DFT results

Compound & Symmetry & System & Functional & Theoretical energy gap [eV] \\
\hline
Ti2Ni4ZnAl & P-3m1 & on the lattice of Hf2Ni4ZnAl & DFT (r2SCAN) & 0.00 \\
C$_{24}$H$_{16}$S$_2$ & #14 & at 1.5 gigapascals & DD-r2SCANH & 3.00 \\
Ca$_2$NiO$_4$ & #139 & NM calculation & DFT (r2SCAN) & 0.00 \\
BaPdPb$_3$ & #107 & - & BEEF-vdW & 0.00 \\
BiNS$_2$F$_6$ & #65 & applied [100]–[010] shear of +1.5% & evGW0@r2SCAN & 5.61 \\
Ca$_4$N$_2$Se & #63 & - & r2SCAN50 & 4.14 \\
ZnCdSi$_2$As$_4$ & #82 & - & hybrid DFT (HSE06) & 1.71 \\
In5N2Sb3 & Imm2 & at 2 GPa & optB88-vdW & 0.00 \\